{"formula": "Zn2Ga intermetallic", "sg": "I4/mmm", "case": "neutral Zn on the Ga site, Ga-rich limit, 27-atom supercell", "xc": "SevenNet-0 (machine-learned potential)", "E_form [eV]": -0.15}
{"formula": "hafnium niobium vanadium carbide Hf2Nb2VC5", "sg": "R-3m", "case": "neutral Hf monovacancy, 40 atoms per supercell, pure elements as reference", "xc": "PET-OMAD-S (machine-learned potential)", "E_form [eV]": 7.86}
{"formula": "RuNiCu9Al", "sg": "P3m1", "case": "neutral Cu vacancy (next to 8 Cu), 36-atom cell, from the pure elements", "xc": "DFT (PBEsol)", "E_form [eV]": 1.08}
{"formula": "Zr3AlO", "sg": "Cmcm", "case": "neutral Zr vacancy (15-fold site), 30-atom cell, from the pure elements", "xc": "r2SCAN meta-GGA", "E_form [eV]": 2.75}
{"formula": "zirconium tin telluride Zr3SnTe8", "sg": "P63mc", "case": "neutral native Zr interstitial, 24 atoms per supercell, pure elements as reference", "xc": "MS-B86bl", "remark": "doubtful: it includes the strain energy of another functional's geometry", "E_form [eV]": -2.67}
{"formula": "Fe2Te3Se", "sg": "Pm", "case": "neutral Se monovacancy, 24 atoms per supercell, pure elements as reference", "xc": "HSE06 hybrid DFT", "E_form [eV]": 3.18}
{"formula": "PdSe6Cl2", "sg": "P21/c", "case": "neutral Cl on the Pd site, 36 atoms per supercell, pure elements as reference", "xc": "MS-B86bl", "remark": "doubtful: it includes the strain energy of another functional's geometry", "E_form [eV]": 2.45}
{"formula": "rubidium potassium iridium hydride RbK2IrH6", "sg": "Fm-3m", "case": "neutral H monovacancy, 30 atoms per supercell, pure elements as reference", "xc": "MACE-MPA-0 (machine-learned potential)", "E_form [eV]": 1.16}
{"formula": "HfZrPtTe6", "sg": "P3m1", "case": "neutral Te vacancy (site 3 of 6), 36-atom cell, from the pure elements", "xc": "HSE06+D3(BJ)", "remark": "doubtful: it includes the strain energy of another functional's geometry", "E_form [eV]": 4.01}
{"formula": "cesium potassium magnesium antimonide CsKMg2Sb2", "sg": "P4mm", "case": "neutral Cu at an interstitial site, 24 atoms per supercell, pure elements as reference", "xc": "HSE06 hybrid DFT", "remark": "doubtful: it includes the strain energy of another functional's geometry", "E_form [eV]": 1.92}
{"formula": "Ta7Ir", "sg": "Pm-3", "case": "neutral Ta vacancy (12-fold site), 32-atom cell, Ta-rich", "xc": "SevenNet-0 (machine-learned potential)", "E_form [eV]": 2.90}
{"formula": "TiMo3Se2Te6", "sg": "P3m1", "case": "neutral Se monovacancy (next to 3 Mo), 36 atoms per supercell, pure elements as reference", "xc": "PET-OMAD-S (machine-learned potential)", "remark": "doubtful: it includes the strain energy of another functional's geometry", "E_form [eV]": 3.13}
{"formula": "NaCaCrH6", "sg": "F-43m", "case": "neutral Cr vacancy, 36-atom cell, from the pure elements", "xc": "SevenNet-l3i5 (machine-learned potential)", "E_form [eV]": 2.32}
{"formula": "Ta2Mo2S3Se5", "sg": "P3m1", "case": "neutral S on the Se site (site 1 of 5), 48 atoms per supercell, pure elements as reference", "xc": "HSE06 hybrid DFT", "remark": "doubtful: it includes the strain energy of another functional's geometry", "E_form [eV]": -0.25}
{"formula": "Ba6Mg2In", "sg": "Fmmm", "case": "neutral Ba vacancy (next to 9 Ba, 1 In and 3 Mg), 27-atom cell, from the pure elements", "xc": "r2SCAN+SOC", "remark": "doubtful: it includes the strain energy of another functional's geometry", "E_form [eV]": 1.54}
{"formula": "Nb2WMo intermetallic", "sg": "P4/mmm", "case": "neutral Nb on the W site, 32 atoms per supercell, pure elements as reference", "xc": "PET-OMAD-S (machine-learned potential)", "E_form [eV]": 0.04}
{"formula": "cadmium zinc sulfide Cd6ZnS7", "sg": "I-4m2", "case": "neutral S monovacancy (site 3 of 4), 28 atoms per supercell, pure elements as reference", "xc": "optB88-vdW", "E_form [eV]": 2.66}
{"formula": "lanthanum cobalt gallium germanide La3CoGa3Ge2", "sg": "P31m", "case": "neutral native Ga interstitial, 27 atoms per supercell, pure elements as reference", "xc": "r2SCAN meta-GGA", "E_form [eV]": 0.44}
{"formula": "HfTiAsP", "sg": "P63mc", "case": "neutral Ti monovacancy, 32 atoms per supercell, pure elements as reference", "xc": "AM05", "remark": "doubtful: it includes the strain energy of another functional's geometry", "E_form [eV]": 3.54}
{"formula": "Mg2HfGa5 intermetallic", "sg": "P-1", "case": "neutral native Ga interstitial, 32 atoms per supercell, pure elements as reference", "xc": "r2SCAN meta-GGA", "remark": "doubtful", "E_form [eV]": 1.23}
{"formula": "In2Ga3Al2Sb7", "sg": "Imm2", "case": "neutral Ga vacancy (site 1 of 3), 28-atom cell, from the pure elements", "xc": "r2SCAN meta-GGA", "remark": "doubtful", "E_form [eV]": 2.45}
{"formula": "MoPt9Cu2 intermetallic", "sg": "P4/mmm", "case": "neutral Mo monovacancy, 48 atoms per supercell, pure elements as reference", "xc": "r2SCAN+D3(BJ)-ATM", "E_form [eV]": 1.31}
{"formula": "PtNi5Al6", "sg": "Pmmm", "case": "neutral Ni vacancy (site 1 of 3), 24-atom cell, from the pure elements", "xc": "r2SCAN+rVV10", "E_form [eV]": 1.12}
{"formula": "AgBiTe2", "sg": "R-3m", "case": "neutral Ag vacancy, 28-atom cell, from the pure elements", "xc": "HSE06 hybrid DFT", "remark": "doubtful: it includes the strain energy of another functional's geometry", "E_form [eV]": 0.42}
{"formula": "BaRuIn3", "sg": "Pm-3m", "case": "neutral Ru vacancy, 40-atom cell, from the pure elements", "xc": "r2SCAN+SOC", "remark": "doubtful: it includes the strain energy of another functional's geometry", "E_form [eV]": 0.40}
{"formula": "tantalum molybdenum aluminum carbide Ta3Mo3Al2C4", "sg": "P-3m1", "case": "neutral Mo monovacancy (3-fold site), 48 atoms per supercell, pure elements as reference", "xc": "HSE06 hybrid DFT", "remark": "doubtful: it includes the strain energy of another functional's geometry", "E_form [eV]": 1.22}
{"formula": "zirconium platinum silicide Zr2PtSi2", "sg": "Immm", "case": "neutral Pt on the Si site, 35 atoms per supercell, pure elements as reference", "xc": "r2SCAN+SOC", "remark": "doubtful: it includes the strain energy of another functional's geometry", "E_form [eV]": 0.43}
{"formula": "Cs2PbCl2At2", "sg": "I4/mmm", "case": "neutral H at an interstitial site, 35 atoms per supercell, pure elements as reference", "xc": "r2SCAN meta-GGA", "E_form [eV]": 2.13}
{"formula": "TiWP2", "sg": "P-3m1", "case": "neutral Ti interstitial, 36-atom cell, from the pure elements", "xc": "HSE06 hybrid DFT", "remark": "doubtful: it includes the strain energy of another functional's geometry", "E_form [eV]": 2.92}
{"formula": "Ge7Si2C3", "sg": "Cm", "case": "neutral Si monovacancy (site 2 of 2), 36 atoms per supercell, pure elements as reference", "xc": "PET-OMAD-S (machine-learned potential)", "E_form [eV]": 1.19}
{"formula": "Hf5Ga2N3", "sg": "R-3m", "case": "neutral Hf vacancy (site 1 of 3), 40-atom cell, from the pure elements", "xc": "DFT (PBEsol)", "E_form [eV]": 3.13}
{"formula": "tantalum niobium antimonide Ta2NbSb", "sg": "P42/mmc", "case": "neutral Ta on the Sb site, 32 atoms per supercell, pure elements as reference", "xc": "DFT (PBEsol)", "E_form [eV]": 0.73}